Simulation summary

- rhombohedral Th2GeI2 [R-3m]: rVV10 ρ_calc 7.38 g cm⁻³, energy above the convex hull of competing phases -92 meV/atom, electronic DOS g(EF) 0.43 per eV per atom
- monoclinic Ag2HgSe2 [C2/m]: r²SCAN+rVV10 ρ_calc 7.77 g cm⁻³, energy above the convex hull of competing phases 28 meV/atom, atomisation energy per atom 2.65 eV per atom
- orthorhombic KCaBr3 [Pnma]: r2SCAN meta-GGA ρ_calc 3.18 g cm⁻³, energy above the convex hull of competing phases -7 meV/atom, atomisation energy per atom 3.59 eV per atom
- triclinic Hg4I7Br [P-1]: r²SCAN+rVV10 ρ_calc 6.22 g cm⁻³, energy above the convex hull of competing phases 10 meV/atom, atomisation energy per atom 1.57 eV per atom